Simulation summary

LiB (space group P63/mmc), +6.75% shear strain between [0001] and [1-100] / DFT (PBEsol) / density of states within about 0.2 eV of the Fermi level: 0.143 states/eV per atom / energy relative to the unstrained cell: 1.125 meV/atom / shear stress: 0.477 GPa
Zn3O2S (space group Imm2, No. 44) / PET-OMAD-S (machine-learned potential) / volume: 13.9 Å³ per atom
SnC7 (space group P-6m2, No. 187) / GFN1-xTB (tight binding) (remark: doubtful: it relaxed to a cell whose proportions differ from the given one's by over 8%; without LO-TO splitting) / top optical phonon: 2031 cm⁻¹
TaZrHf6N8 (space group Fmm2, No. 42) / DFT (PBEsol) / lattice constant a: 6.212 Å / lattice constant b: 10.78 Å / lattice constant c: 10.76 Å / density: 13.41 g/cm³ / mean distance to the nearest neighbour: 2.226 Å / shortest distance from N to its first shell of neighbours: 2.211 Å